Compound, Space group, Method, Volume [Å³/atom]
hR24-WB3, R-3m, SevenNet-0 (machine-learned potential), 9.3
SnGe₂, "Imm2, no. 44", MACE-MPA-0 (machine-learned potential), 26.9